Calculated properties

- indium(II) sulfide (InS) (R3m), bromine atom occupying a sulfur lattice site (BrS), at (0, 0, 0.29), Wyckoff 3a: r2SCAN+rVV10 with HSE06 band edges (0/+) defect level above the top of the valence band 1.62 eV, (0/+) defect level below the bottom of the conduction band 0.03 eV
- Sr$_{2}$CaP$_{2}$ (Ibam), interstitial hydrogen (H$_{\mathrm{i}}$): HSE06 (−/+) defect level above the top of the valence band 0.92 eV, (−/+) defect level below the bottom of the conduction band 1.04 eV
- BeSnP$_{2}$ (I$\bar{4}$2d), aluminum atom occupying a beryllium lattice site (AlBe): HSE06 (0/+) defect level above the top of the valence band 1.61 eV, (0/+) defect level below the bottom of the conduction band 0.04 eV
- Ca$_{4}$(CN$_{2}$)N$_{2}$ (Pnma), nitrogen vacancy defect (VN), multiplicity 4, Wyckoff letter c, fractional position 0.5, 0.25, 0.62: DD-RSH-CAM (remark: further charges may be stable) (2+/3+) defect level above the top of the valence band 0.12 eV, (2+/3+) defect level below the bottom of the conduction band 3.30 eV, (+/2+) defect level above the top of the valence band 1.49 eV, (+/2+) defect level below the bottom of the conduction band 1.93 eV
- SrLuCuS$_{3}$ (Cmcm), interstitial hydrogen (H$_{\mathrm{i}}$): r2SCAN with HSE06 band edges (−/+) defect level above the top of the valence band 1.71 eV, (−/+) defect level below the bottom of the conduction band 0.56 eV
- AgC6F5 (Cmcm), Cl on F's site, site 8g at 0.24 0.4 0.25: r2SCAN+rVV10 with HSE06 band edges (remark: further charges may be stable) (2−/0) defect level above the top of the valence band 3.91 eV, (2−/0) defect level below the bottom of the conduction band 0.08 eV
- orthorhombic ZnSiN2 (Pna21), N on Zn's site: r2SCAN with HSE06 band edges (2−/−) defect level above the top of the valence band 3.72 eV, (2−/−) defect level below the bottom of the conduction band 1.13 eV, (3−/2−) defect level above the top of the valence band 4.09 eV, (3−/2−) defect level below the bottom of the conduction band 0.76 eV
- MgSiAsP (Cc), arsenic vacancy defect (VAs): DD-RSH-CAM (2+/3+) defect level above the top of the valence band 0.34 eV, (2+/3+) defect level below the bottom of the conduction band 1.67 eV, (+/2+) defect level above the top of the valence band 0.43 eV, (+/2+) defect level below the bottom of the conduction band 1.58 eV, (0/+) defect level above the top of the valence band 1.01 eV, (0/+) defect level below the bottom of the conduction band 1.00 eV
- silver(I) selenite (Ag$_{2}$SeO$_{3}$) (P2$_{1}$/c), chlorine atom occupying an oxygen lattice site (ClO), Wyckoff position 4e at (0.27, 0.53, 0.31): HSE06 (0/+) defect level above the top of the valence band 1.81 eV, (0/+) defect level below the bottom of the conduction band 1.53 eV, (−/0) defect level above the top of the valence band 2.12 eV, (−/0) defect level below the bottom of the conduction band 1.23 eV
- Sr3Ge2B6O16 (P-1), Ge on B's site, site 2i at 0.27 0.74 0.3: r2SCAN with HSE06 band edges (−/+) defect level above the top of the valence band 4.09 eV, (−/+) defect level below the bottom of the conduction band 2.51 eV
- Na3ScF6 (P21/c), interstitial H: r2SCAN with HSE06 band edges (−/+) defect level above the top of the valence band 6.39 eV, (−/+) defect level below the bottom of the conduction band 2.94 eV
- 2H-aluminium nitride, sulfur atom occupying a nitrogen lattice site (SN): HSE06 (remark: at or just beyond a band edge in HSE06) (−/0) defect level above the top of the valence band 5.71 eV, (−/0) defect level below the bottom of the conduction band -0.11 eV